{"compound": "Cu2Sc2Si3Ti", "space_group": "Cmcm, #63", "method": "GGA-PBE", "mass per unit volume [g/cc]": 4.65, "cohesive energy (E_coh) [eV per atom]": 4.91, "D(EF) [per eV per atom]": 0.78}
{"compound": "Ba3Nb2S8", "space_group": "R-3m", "method": "GGA-PBE", "mass per unit volume [g/cc]": 3.82, "signed distance to the hull of all other phases (positive above) [meV atom⁻¹]": -17, "cohesive energy (E_coh) [eV per atom]": 4.92}
{"compound": "Lu4Na3O8Ti2", "space_group": "R-3m, #166", "method": "r²SCAN", "mass per unit volume [g/cc]": 7.52, "signed distance to the hull of all other phases (positive above) [meV atom⁻¹]": 130, "cohesive energy (E_coh) [eV per atom]": 5.90, "D(EF) [per eV per atom]": 0.12}
{"compound": "trirutile F6FeLiNi", "space_group": "P42nm, #102", "method": "GGA-PBE", "mass per unit volume [g/cc]": 3.83, "signed distance to the hull of all other phases (positive above) [meV atom⁻¹]": -1, "cohesive energy (E_coh) [eV per atom]": 4.23}
{"compound": "LaCuO", "space_group": "I4/mmm", "method": "GGA-PBE", "mass per unit volume [g/cc]": 5.67, "signed distance to the hull of all other phases (positive above) [meV atom⁻¹]": 629, "cohesive energy (E_coh) [eV per atom]": 4.98, "D(EF) [per eV per atom]": 0.52}
{"compound": "AlB2Cr3", "space_group": "Pmmm, #47", "method": "r²SCAN", "mass per unit volume [g/cc]": 5.68, "signed distance to the hull of all other phases (positive above) [meV atom⁻¹]": 58, "cohesive energy (E_coh) [eV per atom]": 4.71, "D(EF) [per eV per atom]": 0.41}
{"compound": "Ag2Cl6MnNa", "space_group": "C2/m, #12", "method": "r2SCAN+U+rVV10", "mass per unit volume [g/cc]": 3.59, "signed distance to the hull of all other phases (positive above) [meV atom⁻¹]": 42, "D(EF) [per eV per atom]": 0.44}
{"compound": "AgBe3CuMg", "space_group": "R3m, #160", "method": "r²SCAN", "mass per unit volume [g/cc]": 5.34, "cohesive energy (E_coh) [eV per atom]": 3.38, "D(EF) [per eV per atom]": 0.16}
{"compound": "Cu2MoSe4", "space_group": "I-42m", "method": "r2SCAN+rVV10", "mass per unit volume [g/cc]": 5.51, "cohesive energy (E_coh) [eV per atom]": 3.98}
{"compound": "Fe5O3Cl9", "space_group": "Amm2", "method": "r2SCAN+U+rVV10", "mass per unit volume [g/cc]": 3.18}
{"compound": "AgITe2", "space_group": "P21, #4", "method": "r2SCAN+rVV10", "mass per unit volume [g/cc]": 6.00, "signed distance to the hull of all other phases (positive above) [meV atom⁻¹]": 10, "cohesive energy (E_coh) [eV per atom]": 2.55}
{"compound": "GeInSnTe", "space_group": "R-3m, #166", "method": "r2SCAN+rVV10", "mass per unit volume [g/cc]": 5.61, "signed distance to the hull of all other phases (positive above) [meV atom⁻¹]": 13, "cohesive energy (E_coh) [eV per atom]": 3.38}
{"compound": "Cu2CdO3", "space_group": "Pmmn", "method": "r²SCAN", "mass per unit volume [g/cc]": 6.72, "signed distance to the hull of all other phases (positive above) [meV atom⁻¹]": 34, "cohesive energy (E_coh) [eV per atom]": 3.79}
{"compound": "Sr4Co2Fe2O11", "space_group": "Fmmm", "method": "r2SCAN+U", "mass per unit volume [g/cc]": 5.41}
{"compound": "AsOsTe", "space_group": "P21/c, #14", "observed": "density = 10.99 g/cm³ (arsenopyrite type, 298 K, X-ray density)", "method": "r²SCAN", "mass per unit volume [g/cc]": 10.83, "signed distance to the hull of all other phases (positive above) [meV atom⁻¹]": 143, "cohesive energy (E_coh) [eV per atom]": 4.55}
{"compound": "CoSe4Ti2", "space_group": "C2/m, #12", "method": "r²SCAN", "mass per unit volume [g/cc]": 5.88, "signed distance to the hull of all other phases (positive above) [meV atom⁻¹]": 25, "cohesive energy (E_coh) [eV per atom]": 4.55, "D(EF) [per eV per atom]": 0.46}
{"compound": "Li2O3Pt", "space_group": "C2/m, #12", "method": "r²SCAN", "mass per unit volume [g/cc]": 7.67, "signed distance to the hull of all other phases (positive above) [meV atom⁻¹]": -78, "cohesive energy (E_coh) [eV per atom]": 4.39}
{"compound": "O6RaSrTh2", "space_group": "R3, #146", "method": "r²SCAN", "mass per unit volume [g/cc]": 7.95, "signed distance to the hull of all other phases (positive above) [meV atom⁻¹]": 57, "cohesive energy (E_coh) [eV per atom]": 6.80}
{"compound": "inverse spinel Co2O4V", "space_group": "Imma, #74", "method": "r²SCAN", "mass per unit volume [g/cc]": 5.38, "signed distance to the hull of all other phases (positive above) [meV atom⁻¹]": 14, "cohesive energy (E_coh) [eV per atom]": 5.45}
{"compound": "CePtSi", "space_group": "P-6m2", "method": "GGA-PBE", "mass per unit volume [g/cc]": 9.75, "signed distance to the hull of all other phases (positive above) [meV atom⁻¹]": 11, "cohesive energy (E_coh) [eV per atom]": 5.91, "D(EF) [per eV per atom]": 1.33}
{"compound": "AlBH6", "space_group": "Pban, #50", "method": "r2SCAN+D4", "mass per unit volume [g/cc]": 1.27, "signed distance to the hull of all other phases (positive above) [meV atom⁻¹]": 169}
{"compound": "C3N3P", "space_group": "R3m, #160", "method": "r2SCAN+D4", "mass per unit volume [g/cc]": 1.11, "signed distance to the hull of all other phases (positive above) [meV atom⁻¹]": 840}
{"compound": "Fe3SiTa2", "space_group": "P63/mmc, #194", "method": "r²SCAN", "mass per unit volume [g/cc]": 11.71, "signed distance to the hull of all other phases (positive above) [meV atom⁻¹]": -62, "cohesive energy (E_coh) [eV per atom]": 6.14, "D(EF) [per eV per atom]": 0.98}
{"compound": "Al4Au2Lu3", "space_group": "P-62m, #189", "method": "r²SCAN", "mass per unit volume [g/cc]": 9.49, "signed distance to the hull of all other phases (positive above) [meV atom⁻¹]": 63, "cohesive energy (E_coh) [eV per atom]": 4.48, "D(EF) [per eV per atom]": 0.42}
{"compound": "Cu2WSe4", "space_group": "I-42m", "method": "r2SCAN+rVV10", "mass per unit volume [g/cc]": 6.32, "cohesive energy (E_coh) [eV per atom]": 4.28}
{"compound": "CaTiN2", "space_group": "P4/nmm", "method": "r²SCAN", "mass per unit volume [g/cc]": 3.58, "signed distance to the hull of all other phases (positive above) [meV atom⁻¹]": -92, "cohesive energy (E_coh) [eV per atom]": 5.73}
{"compound": "PdV6", "space_group": "R-3, #148", "method": "GGA-PBE", "mass per unit volume [g/cc]": 6.99, "signed distance to the hull of all other phases (positive above) [meV atom⁻¹]": 171, "cohesive energy (E_coh) [eV per atom]": 5.06, "D(EF) [per eV per atom]": 1.26}
{"compound": "C5Ni4Ta6", "space_group": "P4/mmm, #123", "system": "spin polarisation off", "method": "r²SCAN", "mass per unit volume [g/cc]": 13.27, "cohesive energy (E_coh) [eV per atom]": 7.45, "D(EF) [per eV per atom]": 0.43}
{"compound": "F2HNa", "space_group": "R-3m, #166", "observed": "density = 2.14 g/cm³", "method": "r²SCAN", "mass per unit volume [g/cc]": 2.22, "signed distance to the hull of all other phases (positive above) [meV atom⁻¹]": -31, "cohesive energy (E_coh) [eV per atom]": 3.68}
{"compound": "Tl4HgTe3", "space_group": "Ibam", "method": "r2SCAN+rVV10", "mass per unit volume [g/cc]": 8.98, "signed distance to the hull of all other phases (positive above) [meV atom⁻¹]": 8, "cohesive energy (E_coh) [eV per atom]": 2.50}
{"compound": "AgGe4P3", "space_group": "Amm2", "method": "r²SCAN", "mass per unit volume [g/cc]": 4.74, "signed distance to the hull of all other phases (positive above) [meV atom⁻¹]": 46, "cohesive energy (E_coh) [eV per atom]": 3.56, "D(EF) [per eV per atom]": 0.117}
{"compound": "NaO2Ta", "space_group": "P63/mmc, #194", "method": "r²SCAN", "mass per unit volume [g/cc]": 9.05, "cohesive energy (E_coh) [eV per atom]": 6.12}